Q: What does GGA-PBEsol give for NaAgIn₂Se₃Te [P1] (remark: doubtful: the cell and its end members may not have kept one structure)?
A: The formation energy referenced to the C2 phases of Ag₂In₂Se₃Te and Na₂In₂Se₃Te is 11.05 meV atom⁻¹.